Within r²SCAN, NaMgSb [F-43m] is found to have a largest squared coupling factor of the thickness-shear mode of 11.5 %, a maximum effective transverse piezoelectric coefficient e31,f of 0.60 C/m2 and a largest ratio of the squared effective piezoelectric coefficient e31,f to the absolute permittivity of 3.2 GPa.

Within r²SCAN, FeAsTe(11-1) [P21/c] is found to have a WF of 4.84 eV.

Cd3AsI3 [R3m] was studied in r²SCAN, where its average volume per atom equals 37.1 A^3/atom.

Within r²SCAN, Mo7B2 [Pmmm] is found to have a computed E_g of 0.00 eV.

La2MgPtSe5 [P21/c] was studied in r²SCAN, where its average volume per atom equals 25.9 A^3/atom.

GdCu3O3 [P2221] was studied in r²SCAN, where its magnetization M equals 0.00 μB per atom.

Within GGA-PBEsol, Ac8Ru4O19 [P-4] is found to have an average volume per atom of 15.9 A^3/atom.

Within r²SCAN, MnCr2VTe6 [P-31m] is found to have an average volume per atom of 25.3 A^3/atom.

Within r2SCAN+U, CoRuO2(BO3) [P-1] is found to have a magnetization M of 0.00 μB per atom.

Cu2Be2O5 [P-3m1] was studied in r²SCAN, where its magnetization M equals 0.00 μB per atom.

Within r2SCAN+rVV10, YZr2Te3 [Pmmn] is found to have a maximum local magnetic moment of 0.35 Bohr magnetons, a volume magnetization μ_0M of 0.00 T, a magnitude of the spin polarisation P at the Fermi energy of 0.00 % and an energy of the lowest non-ferromagnetic order relative to the ferromagnetic state of -12 meV per magnetic atom.

Within r²SCAN, C15 YNi2 is found to have a magnetization M of 0.00 μB per atom.

BaRh2SiS6 [C2] was studied in r²SCAN, where its average volume per atom equals 22.2 A^3/atom.

Pr4Mn8GeSi3C4 [Pm] was studied in r²SCAN (remark: 4f moments left out), where its maximum local magnetic moment equals 2.54 Bohr magnetons, its volume magnetization μ_0M equals 0.00 T, its magnitude of the spin polarisation P at the Fermi energy equals 0.00 % and its energy of the lowest non-ferromagnetic order relative to the ferromagnetic state equals -92 meV per magnetic atom.

BaCaPtAs2 [C2/m] was studied in r²SCAN, where its mass density equals 6.72 g/cc, its energy relative to competing phases equals 54 meV atom⁻¹ and its cohesive energy of the solid equals 4.27 eV per atom.

InTi4N5 [P-3m1] was studied in r²SCAN, where its average volume per atom equals 11.3 A^3/atom.

Within r2SCAN+rVV10, CuAl2SbO6 [P63/mcm] is found to have an average volume per atom of 11.8 A^3/atom.

Ba5SrAuScHf2Ti2O18 [P3m1] was studied in HSE, where its computed E_g equals 2.91 eV.

PdSiS3 [Pbam] was studied in HSE, where its computed smallest direct gap equals 2.61 eV.

Y2BeSi3(20-21) [P6/mmm] was studied in r²SCAN, where its surface energy σ equals 1.17 J/m2.

Within r²SCAN, MgHfTa2N4(011) [Pmma] is found to have a WF of 3.46 eV.

Within PBEsol+DMFT at 600 K with a fixed double counting, paramagnetic, YTh4CoPd14 [C2/m] (double counting: fixed, bands: pbesol, kelvin: 600) is found to have an energy gap from paramagnetic DMFT of 0.0 eV, a mass enhancement m*/m from DFT+DMFT of 1.69, a DMFT-calculated electronic heat capacity coefficient per f.u. of 22.8 mJ/(mol K²), a largest screened local moment along one axis from paramagnetic DMFT of 0.58 Bohr magnetons and a maximum root-mean-square z component of the instantaneous local moment in DMFT of 1.44 Bohr magnetons.

Within derived from G0W0 from HSE06, Na2Cd3S6 [P-4m2] (start: HSE06) is found to have a G₀W₀ quasiparticle gap opening relative to HSE06 of 0.84 eV.

Within DD-r2SCANH with spin-orbit coupling, NaCaBiO4 [P4122] is found to have a computed E_g of 4.34 eV.